{"compound": "CePdSb", "space_group": "P63/mmc", "method": "r2SCAN", "5s orbital population per Sb atom (occupied states)": 1.5, "centre of gravity of the occupied Sb 5s states with respect to the top of the valence band [eV]": -10.03, "5p orbital population per Sb atom (occupied states)": 3.7, "centre of gravity of the occupied Sb 5p states with respect to the top of the valence band [eV]": -3.09}
{"compound": "Sr3Ni4Al2", "space_group": "C2/m", "method": "r2SCAN", "ε1 at 633 nm": -3.9, "ε2 at 633 nm": 12}
{"compound": "Nb2Pd3S8", "space_group": "Pbam", "method": "r²SCAN shifted to the HSE06 gap", "na(589 nm)": 3.95, "b-axis refractive index at 589 nm": 3.69, "refractive index for 589 nm light polarised parallel to the c-axis": 4.34}
{"compound": "NaGaCl3", "space_group": "P21/c", "method": "r²SCAN+rVV10 shifted to the HSE06 gap", "b-axis refractive index at 589 nm": 1.73, "refractive index approximately perpendicular to (001) at a wavelength of 589 nm": 1.74, "refractive index at 589 nm in a direction 5° from the a axis": 1.76}
{"compound": "lanthanum monotelluride", "space_group": "P63/mmc", "method": "r²SCAN+rVV10", "dNN(La–Te) [Å]": 3.26}
{"compound": "Na2AgAcCl6", "space_group": "R3", "method": "r²SCAN+rVV10", "mean Bader charge on sodium atoms [e]": 0.88, "mean Bader charge on silver atoms [e]": 0.65, "mean Bader charge on actinium atoms [e]": 2.26, "mean Bader charge on chlorine atoms [e]": -0.78}
{"compound": "Sc5Au2Si2", "space_group": "Cmce", "method": "r2SCAN", "3d orbital population per Sc atom (occupied states)": 1.9, "mean energy of the filled scandium 3d states measured from the Fermi level [eV]": -1.90, "5d orbital population per Au atom (occupied states)": 9.6, "mean energy of the filled gold 5d states measured from the Fermi level [eV]": -5.09, "3p orbital population per Si atom (occupied states)": 3.4, "mean energy of the filled silicon 3p states measured from the Fermi level [eV]": -2.72}
{"compound": "Ca8Mg5Fe2Si16O48", "space_group": "C2", "method": "HSE06", "largest magnitude of the magnetisation integrated over one Fe-centred atomic sphere [μB]": 4.06}
{"compound": "MoRu3", "space_group": "P-6m2", "method": "r2SCAN", "4d orbital population per Mo atom (occupied states)": 5.1, "mean energy of the filled molybdenum 4d states measured from the Fermi level [eV]": -2.64, "4d orbital population per Ru atom (occupied states)": 7.2, "mean energy of the filled ruthenium 4d states measured from the Fermi level [eV]": -3.03}
{"compound": "YTi2Si4", "space_group": "Immm", "method": "r2SCAN", "ε1 at 633 nm": -1.3, "ε2 at 633 nm": 19}
{"compound": "Sc6FeCo", "space_group": "I4/mmm", "method": "r2SCAN", "Fermi-level DOS projected onto Sc 3d orbitals (per eV per Sc atom)": 0.58, "Fermi-level DOS projected onto Fe 3d orbitals (per eV per Fe atom)": 0.27, "Fermi-level DOS projected onto Co 3d orbitals (per eV per Co atom)": 0.10}
{"compound": "La3O3(PO4)", "space_group": "C2/m", "method": "HSE06", "computed energy gap [eV]": 5.6}
{"compound": "Ba2Ni", "space_group": "P63mc", "method": "r²SCAN+rVV10", "imaginary dielectric function ε2 (interband only) at 3 eV": 7.0, "imaginary dielectric function ε2 (interband only) at 5 eV": 2.0}
{"compound": "Na8P2S", "space_group": "C2/m", "method": "r2SCAN", "electron effective mass [m₀]": 0.18}
{"compound": "Tl2VBr5", "space_group": "Cmcm", "method": "r²SCAN+U+rVV10", "total magnetic moment per atom [μB per atom]": 0.0}
{"compound": "Sr2Pb2Cu3CmO8", "space_group": "P2/m", "method": "r²SCAN+U", "net magnetic moment [μB per formula unit]": 0.00}
{"compound": "KNaPuBr6", "space_group": "P-31c", "method": "HSE06", "computed direct band gap [eV]": 2.23}
{"compound": "Ca4InSn3", "space_group": "Pmm2", "method": "r2SCAN", "dNN(In–Sn) [Å]": 2.92, "dNN(Sn–Sn) [Å]": 2.92, "dNN(Ca–Sn) [Å]": 3.25, "dNN(Ca–In) [Å]": 3.27}
{"compound": "CrTeSe", "space_group": "C2/m", "method": "r²SCAN+rVV10", "worst-axis resistivity scaling figure of merit ρ0 × λ [×10⁻¹⁶ Ω m²]": 36.1, "current spin polarization [%]": -1}
{"compound": "Ba3Ce2PaP6", "space_group": "C2/m", "method": "HSE06", "largest magnitude of the magnetisation integrated over one Ce-centred atomic sphere [μB]": 0.81}
{"compound": "Ni3PdTe8", "space_group": "C2/m", "method": "r²SCAN+rVV10", "5p orbital population per Te atom (occupied states)": 4.2, "mean energy of the filled tellurium 5p states measured from the Fermi level [eV]": -3.40}
{"compound": "SnGe2F6", "space_group": "C2/c", "method": "r²SCAN+rVV10", "B/G ratio": 2.84, "longitudinal wave velocity [km s⁻¹]": 2.23, "transverse sound velocity [km s⁻¹]": 1.09, "average speed of sound [km s⁻¹]": 1.23, "characteristic Debye temperature Θ [K]": 145, "κ_min [W/(m K)]": 0.39}
{"compound": "Cs2NbCl4F2", "space_group": "C2/m", "method": "r²SCAN+rVV10", "computed direct band gap [eV]": 1.28}
{"compound": "Ca2ScMgO", "space_group": "P4/mmm", "method": "r2SCAN", "mean Ca Bader volume [Å^3]": 16.0, "mean Sc Bader volume [Å^3]": 25.1, "mean Mg Bader volume [Å^3]": 40.2, "mean O Bader volume [Å^3]": 16.1}